ZB indium phosphide, magnesium replacing indium paired with oxygen replacing phosphorus, charge 0, C3v symmetry, local vibrational mode: the 2nd highest of 4, 2-fold degenerate, in a phonon gap / PBEsol at r2SCAN's lattice (remark: its lab check passed, but had no case like this) / harmonic frequency calculated in the 64-atom host supercell with one k-point 253 1/cm
adsorbate-free Mo(110), band of the antisymmetric deformation of CH3 bonded to Al (mixed with the antisymmetric deformation of CH3 bonded to Al and Mo; 2 modes per cell) at the reacting site after the step AlMe3 → AlMe2* + Me*, in-plane cell area of 1.1 nm² / rev-vdW-DF2 (remark: such values missed their lab check in r2SCAN+rVV10; the product may have lower forms) / harmonic vibrational frequency (intensity-weighted average) 1387 1/cm
α-cristobalite SiO2(101) with 4.9 single silanols per nm², band of the Mo-C stretch of CH3 bonded to Mo (one mode per cell) at the reacting site after the step O-MoCl4* + AlMe3 → O-MoMeCl3* + AlMe2Cl (earlier: MoCl5 binds at O-H and loses Cl as HCl), 1.6 nm² cell / rev-vdW-DF2 (remark: such values missed their lab check in r2SCAN+rVV10; the product may have lower forms) / harmonic vibrational frequency 501 1/cm
Ru(0001), with a quarter layer of O in hcp hollows (2×2), band of the C-H stretch of CH3 bonded to N (the 2nd highest in wavenumber of 3 such; one mode per cell) at the reacting site after the step Ti(NMe2)4 → Ti(NMe2)3* + NMe2*, 1.0 nm² cell / r2SCAN+rVV10 (remark: such values missed their lab check in r2SCAN+rVV10; the product may have lower forms) / harmonic vibrational frequency 2756 1/cm / band position with Morse anharmonic correction 2621 1/cm / harmonic band position after H → D exchange 2009 1/cm
amorphous InGaZnO₄ surface carrying 6.9 × 10¹⁴ OH/cm², band of the O-H stretch of hydrogen-bonded OH bonded to Ga and In (the higher in wavenumber of 2 such; one mode per cell) at the reacting site after the step O-H* + WF6 → O-WF5* + HF, in-plane cell area of 1.2 nm² / PBEsol (remark: such values missed their lab check in r2SCAN+rVV10; one small patch, and a learned potential made the glass; the product may have lower forms) / harmonic vibrational frequency 3488 1/cm
hydroxylated monoclinic ZrO2(001), with 7.5 bridging OH per nm², band of the O-H stretch of hydrogen-bonded OH bonded to two Zr (one mode per cell) at the reacting site after the step O-H* + HfCl4 → O-HfCl3* + HCl, 1.1 nm² cell / rev-vdW-DF2 (remark: such values missed their lab check in r2SCAN+rVV10; the product may have lower forms) / harmonic vibrational frequency 3053 1/cm
β-Si3N4(0001) with 6.0 NH2 and 6.0 NH per nm², band of the rock of NH2 bonded to Si (mixed with the bend of CH bonded to two C and Ru; 2 modes per cell) at the reacting site after the step N-H* + Ru(EtCp)(dmpd) → N-Ru(EtCp)* + Hdmpd (dmpd = 2,4-dimethylpentadienyl), 1.5 nm² cell / PBEsol (remark: such values missed their lab check in r2SCAN+rVV10; the product may have lower forms) / harmonic vibrational frequency (intensity-weighted average) 894 1/cm
4H-silicon carbide, boron replacing silicon paired with boron replacing silicon, 4H polytype, charge 0, C1 symmetry, local vibrational mode: the highest of 4, mainly a stretch of C-B / RPBE at r2SCAN's lattice (remark: may lie within the host's longitudinal optical band) / harmonic frequency 954 1/cm